Computed values

[ωB97M-V//ωB97X-D3(BJ)] gas-phase dissociation NiCl2(NMe3)⁻ → NiCl(NMe3) + Cl⁻ (remark: not checked against measurements; an electronic state is unsure): E_diss at 0 K = 1.73 eV
[ωB97M-V//ωB97X-D3(BJ)] gas-phase dissociation MgMe(NH2)⁺ → Mg(NH2) + CH3⁺ (remark: not checked against measurements): E_diss at 0 K = 4.20 eV
[ωB97M-V//ωB97X-D3(BJ)] gas-phase dissociation Hf(OMe)3(SMe)⁺ → Hf(OMe)2(SMe) + OCH3⁺ (rearranged) (remark: not checked against measurements): E_diss at 0 K = 4.36 eV
[ωB97M-V//ωB97X-D3(BJ)] the gas-phase dissociation BCl2(dmae)⁺ → BCl(dmae)⁺ + Cl, dmae: 2-dimethylaminoethoxo (remark: not checked against measurements): E_diss at 0 K = 0.19 eV
[ωB97M-V//ωB97X-D3(BJ)] cleavage of an isolated In(CF₃)⁻ ion into In⁻ and neutral CF₃ (remark: not checked against measurements; an atom's spin-orbit lowering may be too small): E_diss at 0 K = 3.03 eV
[ωB97M-V//ωB97X-D3(BJ)] NCO neutral loss (AlCl₂(NCO)⁻ → AlCl₂⁻, gas phase) (remark: not checked against measurements): E_diss at 0 K = 4.04 eV
[ωB97M-V//ωB97X-D3(BJ)] gas-phase dissociation SiCl2(SMe)⁻ → SiCl(SMe) + Cl⁻ (remark: not checked against measurements): E_diss at 0 K = 1.85 eV
[ωB97M-V//ωB97X-D3(BJ)] gas-phase dissociation LaCl2(NEtMe)⁺ → LaCl2⁺ + NEtMe (remark: not checked against measurements): E_diss at 0 K = 2.18 eV
[ωB97M-V//ωB97X-D3(BJ)] gas-phase dissociation Sb(OMe)⁻ → Sb + OCH3⁻ (remark: not checked against measurements): E_diss at 0 K = 2.18 eV
[ωB97M-V//ωB97X-D3(BJ)] fragmentation of gaseous MoClBr₂⁺ to MoClBr⁺ and a neutral Br atom (remark: not checked against measurements): E_diss at 0 K = 2.91 eV
[ωB97M-V//ωB97X-D3(BJ)] gas-phase reaction RuClBr₃⁻ → RuClBr₂⁻ + Br (remark: not checked against measurements; a ground state's spin is unsure): E_diss at 0 K = 2.04 eV
[ωB97M-V//ωB97X-D3(BJ)] gas-phase dissociation SnCpMe3⁺ → SnMe3⁺ + Cp (remark: not checked against measurements): E_diss at 0 K = 1.30 eV